Simulation summary

Within PET-OMAD-S (machine-learned potential), Ag3 Cd1 in Pm3̄m is found to have a longitudinal speed of sound in a polycrystal of 3.721 km/s, a transverse speed of sound in a polycrystal of 1.800 km/s and an elastic Debye temperature of 232.8 K.
Within PET-OMat-S (machine-learned potential), Cs1 N2 Sb1 in Fd3̄m is found to have a longitudinal speed of sound in a polycrystal of 4.589 km/s, a transverse speed of sound in a polycrystal of 2.441 km/s and an elastic Debye temperature of 284.5 K.
Ag1 Au1 in R3̄m was studied in DFT (r2SCAN), where its longitudinal speed of sound in a polycrystal equals 3.371 km/s, its transverse speed of sound in a polycrystal equals 1.353 km/s and its elastic Debye temperature equals 176.2 K.
Within PET-MAD-S 1.6 (machine-learned potential), F6 Hg1 Rb2 in Fm3̄m is found to have a longitudinal speed of sound in a polycrystal of 2.441 km/s, a transverse speed of sound in a polycrystal of 1.381 km/s and an elastic Debye temperature of 174.2 K.
Within SevenNet-0 (machine-learned potential), Co1 Pt7 in Fm3̄m is found to have a longitudinal speed of sound in a polycrystal of 3.945 km/s, a transverse speed of sound in a polycrystal of 1.596 km/s and an elastic Debye temperature of 216.8 K.
Within MACE-MPA-0 (machine-learned potential), Cr7 Si1 in Pm3̄ is found to have a longitudinal speed of sound in a polycrystal of 7.615 km/s, a transverse speed of sound in a polycrystal of 4.184 km/s and an elastic Debye temperature of 613.0 K.
Within PET-OMat-S (machine-learned potential), Lu1 Mg1 Ni4 in F4̄3m is found to have a longitudinal speed of sound in a polycrystal of 5.015 km/s, a transverse speed of sound in a polycrystal of 2.729 km/s and an elastic Debye temperature of 377.9 K.
NaZnPbSb in F-43m was studied in DFT (PBEsol), where its longitudinal speed of sound in a polycrystal equals 2.548 km/s, its transverse speed of sound in a polycrystal equals 0.841 km/s and its elastic Debye temperature equals 96.09 K.
Fe8 Pd1 Pt3 in P2/m was studied in DFT (PBEsol), where its longitudinal speed of sound in a polycrystal equals 4.761 km/s, its transverse speed of sound in a polycrystal equals 2.267 km/s and its elastic Debye temperature equals 325.1 K.
Within PET-OMat-S (machine-learned potential), O6 Pb2 W1 Zn1 in Fm3̄m is found to have a longitudinal speed of sound in a polycrystal of 4.499 km/s, a transverse speed of sound in a polycrystal of 2.083 km/s and an elastic Debye temperature of 294.4 K.
Within MACE-MPA-0 (machine-learned potential), NbWMo2 in Fm-3m is found to have a longitudinal speed of sound in a polycrystal of 6.365 km/s, a transverse speed of sound in a polycrystal of 3.213 km/s and an elastic Debye temperature of 422.2 K.
Mg6 Se8 Ti1 in Fm3̄m was studied in SevenNet-l3i5 (machine-learned potential), where its longitudinal speed of sound in a polycrystal equals 4.618 km/s, its transverse speed of sound in a polycrystal equals 2.545 km/s and its elastic Debye temperature equals 301.8 K.